Computed values

BaB<sub>2</sub>PbO<sub>6</sub> (space group R-3, #148), H atom occupying an O lattice site (H<sub>O</sub>), sublattice concentration 1/24
functional: HISS
calculated E<sub>LUMO</sub> − E<sub>HOMO</sub>: 1.550 eV
total magnetization of the cell: 1 Bohr magnetons
maximum site-projected spin moment: 0.214 Bohr magnetons

CaNiO<sub>3</sub> (space group R-3c, #167), Y atom occupying a Ca lattice site (Y<sub>Ca</sub>), sublattice concentration 1/8
functional: r2SCAN+rVV10+SOC
calculated E<sub>LUMO</sub> − E<sub>HOMO</sub>: 0.000 eV

TiTe (titanium(II) telluride) (space group I4<sub>1</sub>md, #109), neutral C interstitial (C<sub>i</sub>), 36-atom supercell
functional: DFT-HSE06
calculated E<sub>LUMO</sub> − E<sub>HOMO</sub>: 0.000 eV

ordered Ge<sub>0.9375</sub>Si<sub>0.0625</sub> (space group Cm, #8), neutral missing Ge atom (v<sub>Ge</sub>) (site 13 of 15), 64-atom supercell
functional: DFT-PBEsol
remark: doubtful: it relaxed to a cell whose proportions differ from the given one's by over 8%
calculated E<sub>LUMO</sub> − E<sub>HOMO</sub>: 0.000 eV

Nb<sub>3</sub>Ga<sub>2</sub>C (space group P4<sub>1</sub>32, #213), W atom occupying a Nb lattice site (W<sub>Nb</sub>), sublattice concentration 1/12
functional: r2SCAN+D3(BJ)
calculated E<sub>LUMO</sub> − E<sub>HOMO</sub>: 0.000 eV

Sr2SnO4 (space group P42/ncm), Ru substituting for Sn, 1 in 4
functional: DFT-HSE06
calculated E<sub>LUMO</sub> − E<sub>HOMO</sub>: 2.003 eV
total magnetization of the cell: 2 Bohr magnetons
maximum site-projected spin moment: 1.535 Bohr magnetons

half-Heusler ScNiBi (space group F-43m)
functional: DFT (LDA)
calculated E<sub>LUMO</sub> − E<sub>HOMO</sub>: 0.181 eV

GdCu4In (space group F-43m), neutral Cu-on-In antisite, 24-atom cell
functional: DFT-PBEsol
calculated E<sub>LUMO</sub> − E<sub>HOMO</sub>: 0.000 eV

PbZnS<sub>2</sub> (space group P3m1, #156), Cl atom occupying a S lattice site (Cl<sub>S</sub>) (site 4 of 4), sublattice concentration 1/16
functional: HSE06+D3(BJ)
remark: doubtful: the run may have ended in a false, metastable or unconverged electronic or spin state
calculated E<sub>LUMO</sub> − E<sub>HOMO</sub>: 0.000 eV
total magnetization of the cell: 0.500 Bohr magnetons
maximum site-projected spin moment: 0.064 Bohr magnetons

Ga4NPAs2 (space group Amm2)
functional: DFT-HSE06
calculated E<sub>LUMO</sub> − E<sub>HOMO</sub>: 0.174 eV

GeSb<sub>2</sub>Se<sub>2</sub>Te<sub>2</sub> (space group Cm, #8), As atom occupying a Te lattice site (As<sub>Te</sub>) (next to 3 Sb), sublattice concentration 1/12
functional: DFT-HSE06
calculated E<sub>LUMO</sub> − E<sub>HOMO</sub>: 0.000 eV

CsPb2F5 (space group I4/mmm), neutral Pb vacancy, 32-atom cell
functional: DFT-r2SCAN
calculated E<sub>LUMO</sub> − E<sub>HOMO</sub>: 2.062 eV

Cu<sub>2</sub>ZnSnS<sub>4</sub> (copper zinc tin sulphide) (space group P-42c, #112), Ge atom occupying a Sn lattice site (Ge<sub>Sn</sub>), sublattice concentration 1/4
functional: DFT-PBEsol
calculated E<sub>LUMO</sub> − E<sub>HOMO</sub>: 0.198 eV

In<sub>3</sub>Al<sub>3</sub>P<sub>2</sub>Sb<sub>4</sub> (space group P1, #1), neutral P-on-Al antisite (P<sub>Al</sub>) (site 1 of 3), 24-atom supercell
functional: DFT-PBEsol
calculated E<sub>LUMO</sub> − E<sub>HOMO</sub>: 0.033 eV

RbMnCl<sub>2</sub>Br (space group I4/mcm, #140), neutral Br-on-Mn antisite (Br<sub>Mn</sub>), 40-atom supercell
functional: DFT-HSE06
remark: doubtful
calculated E<sub>LUMO</sub> − E<sub>HOMO</sub>: 0.388 eV

Bi<sub>2</sub>Te (space group P-3m1, #164), Sb atom occupying a Bi lattice site (Sb<sub>Bi</sub>) (site 2 of 3), sublattice concentration 1/24
functional: rVV10
calculated E<sub>LUMO</sub> − E<sub>HOMO</sub>: 0.000 eV

ordered Ge<sub>0.75</sub>Si<sub>0.25</sub> (space group P2<sub>1</sub>/m, #11), neutral missing Ge atom (v<sub>Ge</sub>) (site 1 of 3), (001) biaxial strain ε = +2% (a {10-10} plane of the underlying hexagonal structure), 32 atoms per cell
functional: DFT-HSE06
remark: doubtful: the moment doesn't fit the electron count, so bands are partly filled on this k-mesh
calculated E<sub>LUMO</sub> − E<sub>HOMO</sub>: 0.000 eV
total magnetization of the cell: 0.750 Bohr magnetons
maximum site-projected spin moment: 0.198 Bohr magnetons

In<sub>4</sub>NP<sub>3</sub> (space group P3m1, #156), neutral missing P atom (v<sub>P</sub>) (site 1 of 3), 32-atom supercell
functional: DFT-HSE06
calculated E<sub>LUMO</sub> − E<sub>HOMO</sub>: 0.000 eV

stannite CZGeSe, Ir atom occupying a Cu lattice site (Ir<sub>Cu</sub>), sublattice concentration 1/8
functional: DFT-HSE06
calculated E<sub>LUMO</sub> − E<sub>HOMO</sub>: 0.000 eV

BaBr<sub>2</sub>F<sub>8</sub> (barium tetrafluoridobromate(III)) (space group I-4, #82), neutral missing F atom (v<sub>F</sub>) (site 3 of 4), 44-atom supercell
functional: HSEsol
calculated E<sub>LUMO</sub> − E<sub>HOMO</sub>: 2.691 eV
total magnetization of the cell: 1 Bohr magnetons
maximum site-projected spin moment: 0.460 Bohr magnetons

ordered Sn<sub>0.5</sub>Ge<sub>0.5</sub>Se (space group Cm, #8), neutral Se self-interstitial (Se<sub>i</sub>), 48-atom supercell
functional: HISS+SOC
calculated E<sub>LUMO</sub> − E<sub>HOMO</sub>: 0.000 eV

Si7C (space group I-42m), N substituting for C, 1 in 8
functional: DFT-PBEsol
calculated E<sub>LUMO</sub> − E<sub>HOMO</sub>: 0.000 eV

Ta<sub>2</sub>Nb<sub>3</sub>V<sub>2</sub>N<sub>7</sub> (space group P3m1, #156)
functional: HSE03
calculated E<sub>LUMO</sub> − E<sub>HOMO</sub>: 0.000 eV

Ga5AlN5As (space group P3m1), neutral As vacancy, 48-atom cell
functional: DFT-HSE06
remark: doubtful: the moment doesn't fit the electron count, so bands are partly filled on this k-mesh
calculated E<sub>LUMO</sub> − E<sub>HOMO</sub>: 0.000 eV
total magnetization of the cell: 1.5 Bohr magnetons
maximum site-projected spin moment: 0.234 Bohr magnetons

rhombohedral diantimony tritelluride, Nb atom occupying a Sb lattice site (Nb<sub>Sb</sub>), sublattice concentration 1/14
functional: DFT-r2SCAN
calculated E<sub>LUMO</sub> − E<sub>HOMO</sub>: 0.000 eV

SrAu<sub>4</sub>Sn (space group F-43m, #216), Ni atom occupying an Au lattice site (Ni<sub>Au</sub>), sublattice concentration 1/16
functional: DFT-HSE06
remark: doubtful: a hybrid seldom loses a moment, so this one has probably kept a false state from its start
calculated E<sub>LUMO</sub> − E<sub>HOMO</sub>: 0.000 eV
total magnetization of the cell: 0.000 Bohr magnetons
maximum site-projected spin moment: 0.001 Bohr magnetons

MgH6Cu3O6Cl2 (space group P-3m1), neutral O vacancy, 36-atom cell
functional: PBE0-1/3
calculated E<sub>LUMO</sub> − E<sub>HOMO</sub>: 3.167 eV
total magnetization of the cell: 4 Bohr magnetons
maximum site-projected spin moment: 0.787 Bohr magnetons

Y<sub>2</sub>Si<sub>2</sub>O<sub>7</sub> (YPS) (space group P2<sub>1</sub>/m, #11), Ge atom occupying an O lattice site (Ge<sub>O</sub>) (site 3 of 5), sublattice concentration 1/28
functional: DSH
calculated E<sub>LUMO</sub> − E<sub>HOMO</sub>: 3.322 eV

GaAl2N2P (space group P1), Ge substituting for Al (site 3 of 4), 1 in 8
functional: TASK
calculated E<sub>LUMO</sub> − E<sub>HOMO</sub>: 0.000 eV

ZrTi4S10 (space group P-3m1), neutral Zr interstitial, 45-atom cell
functional: DFT (LDA)
calculated E<sub>LUMO</sub> − E<sub>HOMO</sub>: 0.000 eV

stannite Cu2CdSiTe4 (space group I-42m), Mo substituting for Cu, 1 in 8
functional: EV93
calculated E<sub>LUMO</sub> − E<sub>HOMO</sub>: 0.000 eV

SnSi<sub>6</sub> (space group C2/m, #12), neutral missing Si atom (v<sub>Si</sub>) (site 4 of 6), 42-atom supercell
functional: HISS
calculated E<sub>LUMO</sub> − E<sub>HOMO</sub>: 0.000 eV
maximum site-projected spin moment: 0.045 Bohr magnetons